Calculated properties

[MACE-MPA-0 (machine-learned potential)] Sr2HfTiO6 in Amm2, #38, uniaxial [100] strain of +2.4%: E_strain = 5.543 meV atom⁻¹, applied uniaxial stress (σ > 0 for tension) = 5.427 GPa
[PBE+D3(BJ)] GaAl2PAs2 in I-4m2, #119, under biaxial strain of +3% in the (001) plane, other dimensions fixed: E_strain = 20.09 meV atom⁻¹, average of the two in-plane principal stresses (tension taken as positive) = 4.600 GPa
[EAM (force field)] L10 NiFe in P4/mmm, #123, uniaxial [100] strain of -0.5%: E_strain = 0.195 meV atom⁻¹, applied uniaxial stress (σ > 0 for tension) = -1.226 GPa
[PBE] cubic strontium titanate, under uniaxial strain of +1.5% in the [111] direction, other dimensions fixed (remark: doubtful: it includes the strain energy of another functional's geometry): E_strain = -10.19 meV atom⁻¹
[PET-OMAD-S+D3(BJ) (machine-learned potential)] K2Na2H4SeS3 in Cm, #8, strained +2.25% in shear between [100] and [010]: E_strain = 1.006 meV atom⁻¹, shearing stress (τ) = 0.473 GPa
[PBEsol] MgZn3O4 in P3m1, #156, -1% (0001) biaxial strain: E_strain = 1.837 meV atom⁻¹, average of the two in-plane principal stresses (tension taken as positive) = -2.056 GPa
[revPBE] SnSb2S2Te2, ultrathin sheet, +4% equibiaxial in-plane strain: E_strain = 18.78 meV atom⁻¹, average in-plane stress σ_2D (+ tensile, − compressive) = 3.416 N/m
[PET-MAD-S 1.6 (machine-learned potential)] chalcopyrite silver aluminum selenide, -1.5% (110) biaxial strain: E_strain = 2.923 meV atom⁻¹, average of the two in-plane principal stresses (tension taken as positive) = -1.265 GPa